First-principles data

When the elementary step Al(CH₃)₃Br* + * → Al(CH₃)₃* + Br* on Mo(110) is calculated with harmonic transition-state theory on optB88-vdW//rev-vdW-DF2 (remark: the same calculation in rev-vdW-DF2 missed its lab check on barriers; the path may rise further; only an estimate, as no saddle converged; further bonds break past the saddle), the log10 of the reverse rate coefficient in s⁻¹ per surface site at 300 °C, for unit coverages of the reacting species is 4.5.
We ran ωB97M-V without VV10//ωB97X-D3(BJ) on gaseous AlCpH (name: (cyclopentadienyl)hydridoaluminium) and found that its magnitude of the dipole moment is 1.37 D.
When SiCl₄ on hydroxylated monoclinic ZrO₂(1̄11) with 4.5 bridging OH per nm² (coverage 0.75 × 10¹⁴ cm⁻², molecular state) is calculated with ωB97M-V//r2SCAN+rVV10 (remark: not checked against measurements; partly dissociated, with a bond stretched by over 18%; a bond of the surface opens), the energy of adsorption, negative when adsorption is favorable is -2.42 eV.
When the aqueous cleavage of the Ti-N bond of Ti(OH)3-NHTi(OH)3 (a cluster model of the oxidised surface of a nitride of Ti) by oxalic acid (explicit solvation by 3 further H2O, 1 mol dm⁻³ etchant, mechanism in which the metal first coordinates the new ligand) is calculated with ωB97M-V/SMD//B3LYP-D4 (remark: this method missed its lab check; includes the metal's uptake of water; the metal may hold too few waters; forms with a further bridge, which can be much lower, were left out), the complexation free energy at 25 °C (reactant complex minus separated reactants) is 1.4 kJ/mol, the Gibbs free energy difference ΔG at 25 °C of transition state 1 (Ti-O formation accompanied by H transfer) with respect to the sum of the isolated reactants is 3.6 kJ/mol, the relative free energy ΔG of IM1 at 25 °C (bond still intact, new ligand other than water at the metal centre, separated reactants taken as zero) is -24.5 kJ/mol, the free energy of the second transition state (formation of the Ti–O bond) relative to the isolated reactants at 25 °C is -11.8 kJ/mol, the Gibbs free energy change at 25 °C from the separated reactants to the second intermediate, with the bond intact and a new non-water ligand on the metal center is -92.3 kJ/mol and the product-complex free energy at 25 °C, referenced to the free reactants is -131.4 kJ/mol.
When a regular Si atom (as a self-trapping site) near the interface of monoclinic HfO2(001) on amorphous SiO2 (interface 1, depth 0.6 Å into a-SiO₂, 4 oxygen neighbors) is calculated with HSE06 (remark: one site in one model; includes a wider rearrangement of the stack; the carrier is trapped on other atoms nearby; this method missed its lab check), the effective Hubbard correlation energy U of the defect at charge -1 is -0.92 eV.
When the gas-phase reaction ZrCp2F2 → ZrCp2F + F is calculated with ωB97M(2)//PBE0-D3(BJ) (remark: not checked against measurements), the bond strength as the dissociation enthalpy at T = 298 K is 576.7 kJ/mol.
We ran r2SCAN on W on Hf's site next to a vacancy of Hf in HfZrO4 (Pc) (polar orthorhombic phase, Hf and Zr in alternate (001) planes, charge -2) (remark: such values missed their lab check) and found that its O 1s XPS binding energy shift from the pristine host (initial-state approximation, one atom 1.0 Å away from the defect center) is 1.22 eV, its initial-state ΔEB(O 1s), defective minus perfect crystal, for a single atom 2.4 Å from the defect centre (lower signed value of 2 site types there) is -0.81 eV, its O 1s BE(defective) − BE(pristine), initial state only, single atom, higher-valued of 2 kinds of site at 2.4 Å from the defect centre is 0.53 eV, its O 1s XPS binding energy shift from the pristine host (initial-state approximation, one atom 2.5 Å away from the defect center) is -0.96 eV, its initial-state ΔEB(O 1s), defective minus perfect crystal, for a single atom 2.6 Å from the defect centre (lower signed value of 2 site types there) is -0.04 eV and its O 1s BE(defective) − BE(pristine), initial state only, single atom, higher-valued of 2 kinds of site at 2.6 Å from the defect centre is 0.51 eV.
We ran r2SCAN+rVV10 on a cluster of 3 Ag atoms on the bare GaAs(110) surface (energetically preferred 3D or upright adsorption geometry) and found that its minimum intra-cluster Ag-Ag bond length is 2.61 Å, its nearest-neighbour distance to surface As is 2.58 Å, its sum of the Bader charges of the cluster atoms is 0.14 e, its cluster net spin magnetic moment from Hirshfeld analysis is 0.4 μ_B and its cluster/support interaction energy with the isolated cluster kept at its adsorbed geometry (positive for attraction) is 2.88 eV.
We ran rev-vdW-DF2 on r2SCAN+rVV10 geometries on a single Ar atom on a pristine freestanding 1H-MoSe₂ monolayer (remark: r2SCAN+rVV10 missed its lab check on the few such cases measured) and found that its physisorption energy E_phys (negative if exothermic) is -0.085 eV.
When CsCl-type IrAl is calculated with RPBE + Boltzmann transport (remark: the same calculation in r2SCAN missed its lab check), the ρph(295 K) is 3.63 micro-ohm cm, the ρph(373 K) is 4.76 micro-ohm cm and the ρph(673 K) is 8.66 micro-ohm cm.
We ran HSE06 on r2SCAN geometries on an O atom (bonded to 1 In, 2 Ga and 1 Zn; to 2 In and 1 Ga without the defect; 2.12 Å from the defect) at an O vacancy holding one H (charge -1; as H on metal; the missing O was bonded to 2 Ga and 1 Zn; nearest metals Zn at 1.9 Å, Ga at 2.0 Å, Ga at 2.7 Å, Ga at 3.2 Å and In at 3.4 Å) in amorphous oxide with a metal composition of In:Ga:Zn = 1:3:2 (remark: such values missed their lab check; a learned potential made the glass; metals trap two of the electrons, and in HSE06 such forms are almost never as stable as charge +1; the sign means little, as η is near 1) and found that its ¹⁷O quadrupole coupling constant (C_Q) is 2.80 MHz.
When the etch step (*O)3SiCl + HCl(g) → (*O)2SiCl2 + *OH (HCl breaking the Si-O back bond) on amorphous SiO₂ surface with a coverage of 4.1 OH/nm² (at the silicon atom originally bound to oxygen at 1.61, 1.62 and 1.64 Å and to chlorine at 2.04 Å, with the 1.64 Å bond being cleaved, 1.45 nm² slab model) is calculated with r2SCAN+rVV10 (remark: one patch of a glass that a learned potential made; one site of one small amorphous model; the reference surface relaxed to a lower form; the surface is metastable, as it has a lower form; charges from the smooth valence density), the total Bader charge of the gas-derived atoms at the transition state is -0.02 e and the total Bader charge Q of the gas-derived atoms in the adsorbed-product structure is -0.06 e.
When a magnesium atom occupying a beryllium lattice site in wurtzite BeO (P6₃mc) is calculated with r2SCAN (remark: may be far off, from a poor partition), the net atomic charge of Mg from Bader analysis, defect charge state 0 is 1.73 e and the net atomic charge of Mg from Bader analysis, defect charge state -2 is 1.71 e.
When SiCl adlayer/C49-TiSi₂(021) (Si-terminated, a < c < b) (periodic surface cell of 1.36 square nanometres) is calculated with RPBE//rev-vdW-DF2 (remark: not checked against measurements; the surface itself rearranges), the average formation energy ΔE_form per adsorbed species at 5.2 adsorbates/nm², with gaseous SiH₄, HCl and H₂ as references is -0.80 eV and the average formation energy ΔE_form per adsorbed species at 8.1 adsorbates/nm², with gaseous SiH₄, HCl and H₂ as references is -0.57 eV.
We ran r2SCAN on NiAl (CsCl prototype), Σ5 (310)[001] symmetric tilt GB, Ni on Al site (antisite atoms at a planar density of 1 per 0.78 nm²) (remark: not checked against measurements; the host has moments that may be an artifact) and found that its antisite-induced change in the ideal work of separation, per antisite atom, in the Rice-Wang model (negative if cohesion is weakened), antisite atom at the lowest-energy site on either fracture surface is 0.52 eV, its ΔW_sep, antisite at its most stable fracture-surface site (either surface), per unit area is 0.11 J m-2 and its fracture-surface segregation energy of an antisite atom in NiAl, from a bulk substitutional site to its most stable site on either fracture surface, negative if bound is -0.09 eV.
We ran r2SCAN on NiPdGe (P4/nmm) (r2SCAN lattice parameters and atomic positions) and found that its ρλ along the a axis at constant λ is 25.5 ×10⁻¹⁶ Ω m², its ρλ along the c axis at constant λ is 30.8 ×10⁻¹⁶ Ω m² and its resistivity times electron mean free path (same λ for all states, from the directional mean of the conductivity) is 27.0 ×10⁻¹⁶ Ω m².